Relaxed structures from a DFT study of an adatom of Ga on free-standing monolayer 2H-WSe2

They can include metastable forms and reference structures, such as a clean host or a free molecule. Learned potentials proposed many of the starting structures, and made any amorphous part.

A slab (GaSe72W36, charge -1), relaxed in rev-vdW-DF2:
109
Lattice="19.8263 0 0 -9.9132 17.1701 0 0 0 19" pbc="T T F"
Se 9.913 13.337 6.704
Se 0 1.892 6.791
Se 3.292 1.91 6.806
Se 6.611 1.911 6.797
Se 9.913 1.91 6.791
Se 13.215 1.911 6.797
Se 16.535 1.91 6.807
Se -1.65 4.762 6.81
Se 1.65 4.762 6.81
Se 4.956 4.77 6.802
Se 8.262 4.774 6.797
Se 11.564 4.774 6.797
Se 14.871 4.77 6.801
Se -3.302 7.627 6.805
Se 0 7.624 6.8
Se 3.302 7.627 6.805
Se 6.612 7.635 6.802
Se 9.913 7.633 6.794
Se 13.214 7.635 6.802
Se -4.961 10.496 6.796
Se -1.652 10.491 6.801
Se 1.652 10.491 6.801
Se 4.961 10.496 6.796
Se 8.271 10.504 6.806
Se 11.555 10.504 6.806
Se -6.629 13.366 6.813
Se -3.308 13.354 6.8
Se 0 13.353 6.795
Se 3.308 13.354 6.8
Se 6.628 13.366 6.813
Se -8.265 16.207 6.827
Se -4.949 16.224 6.79
Se -1.651 16.217 6.795
Se 1.651 16.217 6.795
Se 4.95 16.224 6.79
Se 8.266 16.207 6.826
W 0 0.026 8.506
W 3.337 0.007 8.478
W 6.612 0.002 8.477
W 9.913 0.006 8.476
W 13.215 0.002 8.477
W 16.49 0.006 8.478
W -1.627 2.847 8.494
W 1.627 2.847 8.494
W 4.959 2.863 8.483
W 8.268 2.863 8.477
W 11.559 2.863 8.477
W 14.867 2.863 8.483
W 0 5.725 8.489
W 3.308 5.719 8.486
W 6.609 5.723 8.48
W 9.913 5.728 8.479
W 13.217 5.723 8.48
W 16.518 5.719 8.486
W -4.958 8.59 8.481
W -1.645 8.581 8.483
W 1.645 8.581 8.483
W 4.957 8.59 8.481
W 8.271 8.583 8.481
W 11.555 8.583 8.481
W -3.308 11.443 8.48
W 0 11.448 8.48
W 3.308 11.443 8.48
W 6.61 11.445 8.479
W 13.216 11.445 8.479
W 9.913 11.511 8.485
W -4.949 14.331 8.479
W -1.65 14.306 8.478
W 1.65 14.306 8.478
W 4.949 14.331 8.479
W 8.366 14.251 8.478
W 11.459 14.25 8.478
Se -6.63 13.362 10.143
Se 6.63 13.362 10.144
Se 0 1.904 10.214
Se 3.304 1.908 10.169
Se 6.617 1.908 10.161
Se 9.913 1.909 10.162
Se 13.209 1.908 10.161
Se 16.522 1.907 10.169
Se -1.653 4.77 10.173
Se 1.653 4.77 10.173
Se 4.96 4.77 10.165
Se 8.264 4.772 10.161
Se 11.562 4.772 10.161
Se 14.866 4.77 10.164
Se -3.304 7.631 10.162
Se 0 7.63 10.172
Se 3.304 7.631 10.162
Se 6.613 7.634 10.16
Se 9.913 7.632 10.166
Se 13.213 7.635 10.159
Se -4.961 10.497 10.163
Se -1.652 10.494 10.162
Se 1.652 10.494 10.162
Se 4.961 10.497 10.163
Se 8.267 10.503 10.16
Se 11.56 10.503 10.16
Se -3.306 13.354 10.159
Se 0 13.355 10.162
Se 3.306 13.354 10.159
Se -8.237 16.193 10.169
Se -4.94 16.224 10.169
Se -1.648 16.219 10.158
Se 1.649 16.219 10.158
Se 4.94 16.223 10.169
Se 8.237 16.194 10.169
Se 9.913 13.359 10.273
Ga 9.916 16.579 12.296
